Computed values

Compound, Space group, Functional, Result
orthorhombic SrFe₂B₆, #71, DFT-r2SCAN, average QTAIM charge of Sr 1.32 e; average QTAIM charge of Fe 0.56 e; average QTAIM charge of B -0.41 e
rhombohedral Sr₃In₂(SeO₃)₆, #167, DFT-r2SCAN, average QTAIM charge of Sr 1.71 e; average QTAIM charge of In 2.05 e; average QTAIM charge of Se 2.05 e; average QTAIM charge of O -1.19 e
monoclinic C₁₀H₁₂Cl₂CuO₆, #15, r2SCAN+rVV10, average QTAIM charge of Cu 1.31 e; average QTAIM charge of H 0.12 e; average QTAIM charge of C 0.46 e; average QTAIM charge of O -1.16 e; average QTAIM charge of Cl -0.21 e
monoclinic IrGe₁₃Si₁₇P, #6, DFT-r2SCAN, average QTAIM charge of Ir -1.65 e; average QTAIM charge of Ge -0.18 e; average QTAIM charge of Si 0.28 e; average QTAIM charge of P -0.76 e
orthorhombic Cs₂LiNd(BO₃)₂, #57, DFT-r2SCAN, average QTAIM charge of Cs 0.86 e; average QTAIM charge of Li 0.90 e; average QTAIM charge of Nd 2.24 e; average QTAIM charge of B 2.38 e; average QTAIM charge of O -1.60 e
tetragonal CaFe₄Ge₆, #121, DFT-r2SCAN, average QTAIM charge of Ca 1.37 e; average QTAIM charge of Fe -0.05 e; average QTAIM charge of Ge -0.19 e
trigonal YRhPt₂Si₂, #164, DFT-r2SCAN, average QTAIM charge of Y 1.88 e; average QTAIM charge of Rh -0.29 e; average QTAIM charge of Pt -1.87 e; average QTAIM charge of Si 1.07 e
Eu2Pt3Sn5, Cmc21, DFT-r2SCAN, average QTAIM charge of Eu 1.33 e; average QTAIM charge of Pt -1.41 e; average QTAIM charge of Sn 0.31 e
CaRh4Bi12, Im-3, r2SCAN+rVV10, average QTAIM charge of Ca 1.39 e; average QTAIM charge of Rh -0.59 e; average QTAIM charge of Bi 0.08 e
orthorhombic Zr₃CoP₂, #62, DFT-r2SCAN, average QTAIM charge of Zr 1.39 e; average QTAIM charge of Co -0.80 e; average QTAIM charge of P -1.68 e
TiTa3W4, Immm, DFT-r2SCAN, average QTAIM charge of Ti 1.18 e; average QTAIM charge of Ta 0.28 e; average QTAIM charge of W -0.50 e
Au5ZnSb, P4/mmm, DFT-r2SCAN, average QTAIM charge of Au -0.26 e; average QTAIM charge of Zn 0.72 e; average QTAIM charge of Sb 0.59 e
tetragonal Ce₂AsTe₃, #115, r2SCAN+rVV10, average QTAIM charge of Ce 1.64 e; average QTAIM charge of As -0.65 e; average QTAIM charge of Te -0.87 e
SbOF3, Immm, r2SCAN+rVV10, average QTAIM charge of Sb 3.37 e; average QTAIM charge of O -1.26 e; average QTAIM charge of F -0.70 e
orthorhombic Pt₅Zn₂Si, #55, DFT-r2SCAN, average QTAIM charge of Pt -0.59 e; average QTAIM charge of Zn 0.76 e; average QTAIM charge of Si 1.46 e
hexagonal Ga₃Bi, #194, DFT-r2SCAN, average QTAIM charge of Ga 0.02 e; average QTAIM charge of Bi -0.07 e